Simulation summary

- In4AlP4Sb (R3m, no. 160): PET-OMat-S (machine-learned potential) Hill-averaged shear modulus GH 29.95 GPa, modulus of elasticity (Hill average) 76.19 GPa, C11 102.1 GPa, C12 35.78 GPa, C13 29.07 GPa, C33 109.6 GPa